| formula | symmetry | functional | D(EF) [per eV per atom] |
|---|---|---|---|
| IrRh5Mg4 | P4/mmm, No. 123 | r2SCAN | 0.59 |
| SnRh4Zr3 | Pm, No. 6 | r2SCAN | 0.52 |
| Rh2CrS4 | P4122, No. 91 | r2SCAN | 0.47 |
| In6Mg6Ca | Immm, No. 71 | r2SCAN | 0.31 |
| Co3ScSi7 | R-3c, No. 167 | r2SCAN | 0.16 |
| LaPt3Si | I4mm | r2SCAN | 0.55 |
| ordered Cu2Sn0.5Ge0.5 | Cmcm, No. 63 | r2SCAN | 0.33 |
| Am2UN4 | Pbam, No. 55 | r2SCAN | 0.96 |
| Pt5LaCaGe2 | P4/mmm, No. 123 | r2SCAN | 0.37 |
| CoMnTi2 | P4/mmm, No. 123 | r2SCAN | 0.29 |
| Au6CuSb | P4/mmm, No. 123 | r2SCAN | 0.31 |
| Ga2Zn2Au2Sc | R-3m, No. 166 | r2SCAN | 0.28 |
| Bi4KS6 | Cmcm, No. 63 | r2SCAN+rVV10 | 0.16 |
| Pd3MgY3 | Cmcm, No. 63 | r2SCAN | 0.66 |
| AlRhRuV | F-43m, No. 216 | r2SCAN | 0.93 |
| La2Y3Ru2 | C2/m | r2SCAN | 0.73 |
| Ru2La2Si2B | C2/m, No. 12 | r2SCAN | 0.44 |
| Ir3La6As | P21/m, No. 11 | r2SCAN | 0.56 |
| GeV4Te8 | F-43m, No. 216 | r2SCAN+rVV10 | 1.04 |
| Zn4Au5Pd | P4/mmm, No. 123 | r2SCAN | 0.28 |
| Sn3CuY | Pbcm, No. 57 | r2SCAN | 0.45 |
| Au2AgAl | I4/mmm | r2SCAN | 0.25 |
| Bi4Au3Pd | Pmm2, No. 25 | r2SCAN | 0.48 |
| AuPt3Sr2As4 | P-4m2, No. 115 | r2SCAN | 0.30 |
| Al8Co4Sc | I4/mmm, No. 139 | r2SCAN | 0.54 |
| beta-Sn4Ir | - | r2SCAN | 0.33 |
| PtRh4La2As3 | P-4m2, No. 115 | r2SCAN | 0.43 |
| Al6Ga2Ag3 | R-3m, No. 166 | r2SCAN | 0.35 |
| Ca2NiRhGe4 | Amm2 | r2SCAN | 0.37 |
| Ru4NiP3 | P63mc, No. 186 | r2SCAN | 0.42 |
| InAuPdY | F-43m, No. 216 | r2SCAN | 0.47 |
| Zn6PtPd2 | C2/c, No. 15 | r2SCAN | 0.22 |